rhombohedral Fe2Co2Pd3 (space group No. 160) | EAM (force field) | shear modulus (Hill average): 54.59 GPa | Young's modulus (Hill average): 148.1 GPa | elastic constant C11: 272.3 GPa | elastic constant C12: 137.3 GPa | elastic constant C13: 113.1 GPa | elastic constant C33: 276.1 GPa
tetragonal ZnY2GeN4 (space group No. 121) | PET-OMat-S (machine-learned potential) | shear modulus (Hill average): 29.51 GPa | Young's modulus (Hill average): 81.40 GPa | elastic constant C11: 152.5 GPa | elastic constant C12: 91.41 GPa | elastic constant C13: 98.17 GPa | elastic constant C33: 131.8 GPa
germanium(IV) sulfide-II | SOGGA | shear modulus (Hill average): 14.47 GPa | Young's modulus (Hill average): 35.57 GPa | elastic constant C11: 42.91 GPa | elastic constant C12: -2.14 GPa | elastic constant C13: 23.94 GPa [experiment: GeS2 (amorphous): shear modulus = 8.9 GPa, Young's modulus = 20 GPa]
trigonal Mo2Pt2Se5Te3 (space group No. 156) | rVV10 | shear modulus (Hill average): 22.99 GPa | Young's modulus (Hill average): 58.76 GPa | elastic constant C11: 115.5 GPa | elastic constant C12: 33.60 GPa | elastic constant C13: 30.94 GPa | elastic constant C33: 38.08 GPa
tetragonal Ni3Ag2Cu2 (space group No. 107) | SevenNet-l3i5 (machine-learned potential) | shear modulus (Hill average): 46.09 GPa | Young's modulus (Hill average): 124.4 GPa | elastic constant C11: 215.3 GPa | elastic constant C12: 88.56 GPa | elastic constant C13: 121.7 GPa | elastic constant C33: 151.2 GPa
Ag2AuIn (space group P4/mmm), on the lattice of Ni2AuIn | PET-OMat-S (machine-learned potential) | shear modulus (Hill average): 54.81 GPa | Young's modulus (Hill average): 155.3 GPa | elastic constant C11: 384.2 GPa | elastic constant C12: 239.1 GPa | elastic constant C13: 310.1 GPa | elastic constant C33: 328.1 GPa
cubic PdAl2 (space group No. 225) | PET-OMat-S (machine-learned potential) | shear modulus (Hill average): 21.46 GPa | Young's modulus (Hill average): 60.40 GPa | elastic constant C11: 130.2 GPa | elastic constant C12: 97.19 GPa | elastic constant C44: 25.58 GPa | Poisson's ratio (Hill average): 0.407
V6SnSb (space group Pm-3) | SevenNet-0 (machine-learned potential) | shear modulus (Hill average): 46.48 GPa | Young's modulus (Hill average): 126.5 GPa | elastic constant C11: 209.5 GPa | elastic constant C12: 121.7 GPa | elastic constant C44: 48.27 GPa | Poisson's ratio (Hill average): 0.360
Nb8Cr (space group I4/mmm) | GFN1-xTB (tight binding) | shear modulus (Hill average): 40.84 GPa | Young's modulus (Hill average): 108.7 GPa | elastic constant C11: 146.6 GPa | elastic constant C12: 82.75 GPa | elastic constant C13: 89.37 GPa | elastic constant C33: 145.3 GPa
Co4NiPd3 (space group R-3m) | PET-OMat-S (machine-learned potential) | shear modulus (Hill average): 81.74 GPa | Young's modulus (Hill average): 211.8 GPa | elastic constant C11: 300.5 GPa | elastic constant C12: 116.9 GPa | elastic constant C13: 98.30 GPa | elastic constant C33: 326.5 GPa
rhombohedral Pb3Si13 (space group No. 160) | PET-OMat-S (machine-learned potential) | shear modulus (Hill average): 34.91 GPa | Young's modulus (Hill average): 88.57 GPa | elastic constant C11: 113.1 GPa | elastic constant C12: 37.91 GPa | elastic constant C13: 35.56 GPa | elastic constant C33: 130.3 GPa
rhombohedral YFe2NiGa4 (space group No. 166) | SevenNet-l3i5 (machine-learned potential) | shear modulus (Hill average): 34.30 GPa | Young's modulus (Hill average): 92.78 GPa | elastic constant C11: 187.6 GPa | elastic constant C12: 98.55 GPa | elastic constant C13: 70.54 GPa | elastic constant C33: 123.7 GPa
hexagonal LaFe2Ga (space group No. 194) | DFT (PBEsol) | shear modulus (Hill average): 35.64 GPa | Young's modulus (Hill average): 95.37 GPa | elastic constant C11: 189.3 GPa | elastic constant C12: 69.36 GPa | elastic constant C13: 69.99 GPa | elastic constant C33: 113.0 GPa
SrCuBi (space group P4/nmm) | DFT-LDA | shear modulus (Hill average): 26.11 GPa | Young's modulus (Hill average): 67.18 GPa | elastic constant C11: 95.31 GPa | elastic constant C12: 29.00 GPa | elastic constant C13: 34.87 GPa | elastic constant C33: 83.98 GPa
cubic Ag3PSe4 (space group No. 215) | PET-MAD-S 1.6 (machine-learned potential) | shear modulus (Hill average): 11.98 GPa | Young's modulus (Hill average): 33.25 GPa | elastic constant C11: 61.23 GPa | elastic constant C12: 43.79 GPa | elastic constant C44: 14.81 GPa | Poisson's ratio (Hill average): 0.388
monoclinic FeNi5 (space group No. 12) | MACE-MPA-0 (machine-learned potential) | shear modulus (Hill average): 90.57 GPa | Young's modulus (Hill average): 235.9 GPa | Poisson's ratio (Hill average): 0.302 | longitudinal speed of sound in a polycrystal: 6.054 km/s | transverse speed of sound in a polycrystal: 3.223 km/s | elastic Debye temperature: 480.8 K
orthorhombic In4GaAs3P2 (space group No. 44) | MACE-MPA-0 (machine-learned potential) | shear modulus (Hill average): 30.37 GPa | Young's modulus (Hill average): 79.73 GPa | Poisson's ratio (Hill average): 0.313 | longitudinal speed of sound in a polycrystal: 4.218 km/s | transverse speed of sound in a polycrystal: 2.201 km/s | elastic Debye temperature: 263.2 K
rhombohedral CoAg3Al3 (space group No. 160) | PET-OMat-S (machine-learned potential) | shear modulus (Hill average): 32.39 GPa | Young's modulus (Hill average): 87.35 GPa | elastic constant C11: 140.7 GPa | elastic constant C12: 75.94 GPa | elastic constant C13: 63.88 GPa | elastic constant C33: 177.5 GPa
trigonal GeGaPSe (space group No. 156) | BLYP+D3 | shear modulus (Hill average): 24.68 GPa | Young's modulus (Hill average): 60.34 GPa | elastic constant C11: 100.1 GPa | elastic constant C12: 17.53 GPa | elastic constant C13: 19.19 GPa | elastic constant C33: 40.90 GPa
monoclinic Mg2Pb3GeSn2S8 (space group No. 12) | PET-MAD-S 1.6 (machine-learned potential) | shear modulus (Hill average): 32.84 GPa | Young's modulus (Hill average): 83.32 GPa | Poisson's ratio (Hill average): 0.269 | longitudinal speed of sound in a polycrystal: 4.345 km/s | transverse speed of sound in a polycrystal: 2.444 km/s | elastic Debye temperature: 283.3 K
monoclinic Sr2AgCd (space group No. 11) | PET-OMat-S (machine-learned potential) | shear modulus (Hill average): 10.57 GPa | Young's modulus (Hill average): 27.69 GPa | Poisson's ratio (Hill average): 0.309 | longitudinal speed of sound in a polycrystal: 2.823 km/s | transverse speed of sound in a polycrystal: 1.484 km/s | elastic Debye temperature: 152.2 K
orthorhombic Ag2PbTe3 (space group No. 36) | SevenNet-0 (machine-learned potential) | shear modulus (Hill average): 3.14 GPa | Young's modulus (Hill average): 9.12 GPa | Poisson's ratio (Hill average): 0.451 | longitudinal speed of sound in a polycrystal: 2.395 km/s | transverse speed of sound in a polycrystal: 0.717 km/s | elastic Debye temperature: 73.34 K
monoclinic Ti7Mn2 (space group No. 12) | SevenNet-l3i5 (machine-learned potential) | shear modulus (Hill average): 22.92 GPa | Young's modulus (Hill average): 64.99 GPa | Poisson's ratio (Hill average): 0.418 | longitudinal speed of sound in a polycrystal: 5.489 km/s | transverse speed of sound in a polycrystal: 2.061 km/s | elastic Debye temperature: 281.0 K
NaCl-type yttrium monoselenide | PET-OMat-S (machine-learned potential) | shear modulus (Hill average): 17.04 GPa | Young's modulus (Hill average): 47.52 GPa | elastic constant C11: 179.3 GPa | elastic constant C12: 22.34 GPa | elastic constant C44: 1.20 GPa | Poisson's ratio (Hill average): 0.394